Calculations on YNiBiO (P4/nmm) with r²SCAN yield a ρ_calc of 8.16 g/cm³, an energy relative to competing phases of 168 meV atom⁻¹, a cohesive energy of 5.15 eV/atom and a density of states at the Fermi level of 0.51 per eV per atom.
With the study of a defect (r2SCAN, against HSE06's band edges, with one trapped carrier's self-interaction removed), we obtain for a Ca substitutional on In in ordered In0.25Al0.75P (P-43m) a defect formation energy at mid-gap under the most favorable growth conditions of 2.05 eV.